compound & space group & system & method & remark & result & measured \\
\hline
Cd$_{3}$Zn$_{2}$S$_{3}$Te$_{2}$ & I$\bar{4}$m2 & - & Stillinger-Weber (force field) & - & bulk modulus 65 GPa & - \\
Hf$_{2}$Zr$_{10}$AlGaSb$_{4}$ & Imm2 & - & r²SCAN+D3(BJ)-ATM & - & formation energy -0.7 eV per atom & - \\
TiRh3 & Pm-3m & Cu substituting for Rh, 1 in 24 & MACE-MPA-0 (machine-learned potential) & - & substitution energy 0.3 eV & - \\
ScRuIn & I4mm & - & r2SCAN meta-GGA & doubtful: the gap is so narrow that the bands may be inverted & electron effective mass 2.96 electron masses & - \\
AuSnSb$_{2}$ & Cmmm & - & HSE06 hybrid DFT & - & calculated band gap 0.0 eV & - \\
K$_{3}$F$_{2}$Br (100) & Immm & 10.7-Å-thick slab & WC & - & ionization energy 4.5 eV & - \\
cadmium telluride (100) & P4$_{2}$/mnm & 11.9-Å-thick slab & DFT (PBEsol) & - & ionization energy 5.3 eV & CdTe (F-43m): ionisation energy 5.7 eV \\
AsP3 & Cm & sheet, 4 layers & HSE06+D3(BJ) & doubtful & electron affinity 5.0 eV & - \\
Cu₂HoSi₂ & I4/mmm & neutral Ho vacancy, 25-atom host supercell & MS-B86bl & - & density of states within about 0.4 eV of the Fermi level 0.601 states/eV per atom; spin polarisation near the Fermi level -54.16 %; net spin moment of the cell 15.51 μB; largest spin moment on one atom 3.849 μB & - \\
Fe2GeSi & P4/mmm & (110) surface, 3.9 Å film & PBEsol+DMFT & - & calculated band gap 0.0 eV & - \\
Mn$_{2}$FeGa & P4/mmm & $\mathrm{H_{i}}^{0}$ center, simulation box of 32 atoms & PBEsol+DMFT & - & largest lasting moment of a d shell in the paramagnet 2.096 μB; largest instantaneous moment of a d shell 2.730 μB & - \\
Pb$_{2}$RuBiO$_{6}$ (001) & P2$_{1}$/c & 16.6-Å-thick slab & r2SCAN meta-GGA & not the ground state & ionization energy 4.6 eV & - \\
TiNiGe & P4/nmm & - & HSE06 hybrid DFT & - & density of states within about 0.4 eV of the Fermi level 0.318 states/eV per atom & - \\
Zr$_{2}$VCo$_{3}$ (10$\bar{1}$0) & P6$_{3}$/mmc & 13.0-Å-thick slab & r2SCAN meta-GGA & - & work function 3.6 eV & - \\
RbAgC$_{2}$ & P4/mmm & - & HSE06 hybrid DFT & - & calculated widest gap near the Fermi level 3.607 eV; calculated gap between filled and empty levels 3.607 eV & - \\
Ag$_{2}$AlF$_{5}$ (100) & Immm & 9.2-Å-thick slab & r2SCAN meta-GGA & - & surface energy 0.6 J/m² & - \\